Calculated properties

PBEsol gives Li2TaNbO6 (R-3) (+2.4% biaxial strain in the (0001) plane, other dimensions held) a strain energy of 10.36 meV atom⁻¹ and an average in-plane stress (tensile positive) of 6.773 GPa.
SevenNet-0 (machine-learned potential) gives monoclinic Ni3PtGeSi3 (Pm) (+0.8% isotropic strain within the (001) plane) a strain energy of 0.797 meV atom⁻¹ and an average in-plane stress (tensile positive) of 1.176 GPa.
SevenNet-l3i5 (machine-learned potential) gives Mo6Co7 (R-3m) (+0.8% biaxial strain in the (0001) plane) a strain energy of 2.548 meV atom⁻¹ and an average in-plane stress (tensile positive) of 3.961 GPa.
SevenNet-0 (machine-learned potential) predicts that KBiHf2O6 (Pmm2) (+3% uniaxial strain along [010]) has a strain energy of 6.398 meV atom⁻¹ and a uniaxial stress (tension positive) of 4.645 GPa.
SevenNet-l3i5 (machine-learned potential) predicts that Cd6S3Se2Te (P3m1) (-1.5% biaxial strain in the (0001) plane) has a strain energy of 3.115 meV atom⁻¹ and an average in-plane stress (tensile positive) of -1.157 GPa.
PBE predicts that rhombohedral ordered Ga0.5Al0.5As0.5Sb0.5 (R3m) (-0.8% isotropic strain within the (0001) plane) has a strain energy of 1.376 meV atom⁻¹ and an average in-plane stress (tensile positive) of -1.044 GPa.
PET-OMAD-S+D3(BJ) (machine-learned potential) gives WZ InP (-2% isotropic strain within the (0001) plane) a strain energy of 8.835 meV atom⁻¹ and an average in-plane stress (tensile positive) of -2.918 GPa.
Stillinger-Weber (force field) predicts that trigonal ordered Cd0.5Zn0.5S0.5Se0.5 (P3m1) (+2% isotropic strain within the (0001) plane) has a strain energy of 8.068 meV atom⁻¹ and an average in-plane stress (tensile positive) of 2.709 GPa.
SevenNet-0 (machine-learned potential) predicts that PtNi3 (C2/m) (-1% uniaxial strain along [010]) has a strain energy of 0.969 meV atom⁻¹ and a uniaxial stress (tension positive) of -2.652 GPa.
PBEsol gives tetragonal TiCu2Cs2Se4 (P42/mcm) (-3% isotropic strain within the (001) plane) a strain energy of 10.53 meV atom⁻¹ and an average in-plane stress (tensile positive) of -2.109 GPa.
PBE+D3(BJ) predicts that monoclinic Si6GeSn5 (Cm) (+2.25% shear, axes [010] and [001]) has a strain energy of 0.904 meV atom⁻¹ and a shear component of the stress tensor of 0.456 GPa.
LDA gives cubic BiCsO3 (Pm-3m) (uniaxial [001] strain of -2.4%) a strain energy of 6.422 meV atom⁻¹ and a uniaxial stress (tension positive) of -5.308 GPa.
MACE-MPA-0 (machine-learned potential) predicts that a sheet of LaYGeI2 (+1.5% biaxial strain in its plane) has a strain energy of 3.377 meV atom⁻¹ and an avg. in-plane σ_2D (tension > 0) of 1.047 N/m.
LDA predicts that trigonal ordered Hf0.5Ti0.5S2 (P-3m1) (+1% isotropic strain within the (0001) plane) has a strain energy of 1.753 meV atom⁻¹ and an average in-plane stress (tensile positive) of 1.757 GPa.
rev-vdW-DF2 gives monoclinic CuSb4AlTe8 (C2/m) (uniaxial [010] strain of -1%) a strain energy of 0.403 meV atom⁻¹ and a uniaxial stress (tension positive) of -0.469 GPa.
LDA predicts that L12 Sn3La (Pm-3m) (uniaxial [001] strain of +2.25%) has a strain energy of 2.340 meV atom⁻¹ and a uniaxial stress (tension positive) of 1.150 GPa.
MACE-MPA-0+D3(BJ) (machine-learned potential) predicts that cubic Ga2CdS4 (Fd-3m) (uniaxial [001] strain of +2.4%) has a strain energy of 1.048 meV atom⁻¹ and a uniaxial stress (tension positive) of 0.704 GPa.
PET-MAD-S 1.6 (machine-learned potential) gives monoclinic Nb2CN (C2/m) (uniaxial [100] strain of +3%) a strain energy of 11.24 meV atom⁻¹ and a uniaxial stress (tension positive) of 10.37 GPa.
PET-OMat-S (machine-learned potential) predicts that SnGeO4 (P21/c) (-0.75% biaxial strain in the (100) plane) has a strain energy of 1.172 meV atom⁻¹ and an average in-plane stress (tensile positive) of -2.295 GPa.
LDA gives Ga3AlSb4 (Amm2) (+2% uniaxial strain along [010]) a strain energy of 2.748 meV atom⁻¹ and a uniaxial stress (tension positive) of 1.589 GPa.
PBE+D4 gives trigonal AlGa2As3 (P3m1) (-2.4% isotropic strain within the (10-10) plane) a strain energy of 12.44 meV atom⁻¹ and an average in-plane stress (tensile positive) of -3.735 GPa.
r²SCAN predicts that EuBi3 (P4/mmm) (-0.75% biaxial strain in the (001) plane) (remark: doubtful: the k-mesh, or the interpolation on it, may be too coarse) has a strain energy of 0.284 meV atom⁻¹ and an average in-plane stress (tensile positive) of -0.315 GPa.
SevenNet-l3i5 (machine-learned potential) gives cubic ordered Sc0.25Ga0.75N (Pm-3m) (+1.5% isotropic strain within the (110) plane) a strain energy of 5.882 meV atom⁻¹ and an average in-plane stress (tensile positive) of 5.972 GPa.
PET-OMat-S (machine-learned potential) predicts that monoclinic ordered Sn0.125Ge0.125Si0.75O2 (C2) (-1% isotropic strain within the (010) plane) has a strain energy of 0.404 meV atom⁻¹ and an average in-plane stress (tensile positive) of -0.412 GPa.
GFN1-xTB (tight binding) gives tetragonal TiVCN (P4/mmm) (uniaxial [001] strain of -2%) a strain energy of 4.198 meV atom⁻¹ and a uniaxial stress (tension positive) of -8.372 GPa.
SevenNet-l3i5 (machine-learned potential) predicts that orthorhombic W2Ta2HfC5 (Imm2) (uniaxial [010] strain of -1.2%) has a strain energy of 2.679 meV atom⁻¹ and a uniaxial stress (tension positive) of -6.521 GPa.
SevenNet-0 (machine-learned potential) gives cubic ZnNi4Zr (F-43m) (ε = +1.6% along [001], all other strain components zero) a strain energy of 2.400 meV atom⁻¹ and a uniaxial stress (tension positive) of 3.641 GPa.
MACE-MPA-0 (machine-learned potential) gives rock-salt HfC (Fm-3m) (-3% uniaxial strain along [001], other dimensions held) a strain energy of 22.34 meV atom⁻¹ and a uniaxial stress (tension positive) of -19.88 GPa.
MACE-MPA-0 (machine-learned potential) predicts that orthorhombic Sb2O3 (Pccn) (+3% isotropic strain within the (001) plane) has a strain energy of 5.365 meV atom⁻¹ and an average in-plane stress (tensile positive) of 1.409 GPa.
PBEsol predicts that SnGeS3Se (Ima2) (+3% biaxial strain in the (001) plane) has a strain energy of 10.62 meV atom⁻¹ and an average in-plane stress (tensile positive) of 2.519 GPa.
GFN1-xTB (tight binding) gives GeSi3 (R3m) (-2.4% biaxial strain in the (0001) plane) a strain energy of 14.81 meV atom⁻¹ and an average in-plane stress (tensile positive) of -4.527 GPa.
PBEsol predicts that tetragonal GaIn2PSb2 (I-4m2) (uniaxial [001] strain of -1%) has a strain energy of 0.458 meV atom⁻¹ and a uniaxial stress (tension positive) of -0.492 GPa.